Computed values

[PBE] L12 FeNi3 (space group Pm-3m) (remark: doubtful: the cell and its end members may not have kept one structure): enthalpy of mixing ΔH_mix with respect to pure Fm-3m nickel and Fm-3m iron = -122.1 meV atom⁻¹